Computed values

low-density non-crystalline InGaZnO4 (mass density 5.53 g/cm³), O atom (neighbours Ga at 1.89 Å (which has 5 O), Zn at 1.93 Å (4 O), Zn at 1.95 Å (4 O), Zn at 2.20 Å (5 O)), defect-free, quenched sample 3, 1 eV broadening, energy scale calibrated to ZnO's measured peak; r2SCAN with half a core hole (remark: not checked against measurements; a learned potential made the glass); O K-edge absorption cross section at the 1st of 3 peaks: 1.47 Mb; O K-edge absorption cross section at the 2nd of 3 peaks: 0.71 Mb; photoabsorption cross-section σ at the 3rd of 3 O K-edge peaks: 0.53 Mb